Within r²SCAN on r²SCAN+rVV10 geometries, an S atom (in CH3S; bonded to C, and to 2 Ru of the surface) of reacted MeSH (split into CH3S (on Ru) and H (on Ru)) on clean RuAl(110) slab (adsorption density 1.00 nm⁻²) (remark: other products may be lower) is found to have a S Bader charge (ground state) of -0.31 e, a QTAIM charge of S in the presence of the core hole, including the hole's charge of -0.33 e and a ΔN_Bader of the adsorbate (core-hole state minus ground state, overestimates charge transfer) of 0.81.
Zn on Si's site in 4H-SiC (P63mc) (4H polytype, charge +1, spin 3/2, on the hexagonal site of Si, about C3v symmetry, nucleus: Zn with 4 C at 2.06 to 2.08 Å, part of the defect, 2.06 Å from the atom with the most spin) was studied in r²SCAN on HSE06 geometries (remark: the isotropic part lacks core polarization), where its a_iso(⁶⁷Zn) equals -37.2 MHz and its axial hyperfine parameter b(⁶⁷Zn) (where A∥ = a + 2b) equals -0.19 MHz.
the gas-phase ion-pair formation e⁻ + HfCl3(OSiMe3) → HfCl2(OSiMe3)⁺ (rearranged) + Cl⁻ + e⁻ was studied in ωB97M-V//ωB97X-D3(BJ) (remark: not checked against measurements), where its thermochemical threshold at 0 K equals 8.20 eV.
The reaction Si(nPr)(OMe)3 → C6H15O3Si* + H* (by C-H scission; Si(nPr)(OMe)3 = trimethoxy(propyl)silane) on clean W(110) (1.13 nm² surface unit cell, gas-phase pressure of 10 Pa) was studied in transition-state theory on optB88-vdW//r²SCAN+rVV10 (remark: r2SCAN+rVV10 missed its lab check on sticking probabilities; with estimated vibrations), where its lg of the reactive collision probability at the surface at 250 °C equals 0.0.